MgCdPd3Si [R3m, no. 160] by r2SCAN+rVV10 (remark: doubtful: it includes the strain energy of another functional's geometry) → mixing energy relative to Mg2Pd3Si and Cd2Pd3Si in the R-3m structure -7.721 meV per atom
MgCd3Pd6Si2 [R3m, no. 160] by r2SCAN meta-GGA (remark: doubtful: the cell and its end members may not have kept one structure) → mixing energy relative to Mg2Pd3Si and Cd2Pd3Si in the R-3m structure -3.668 meV per atom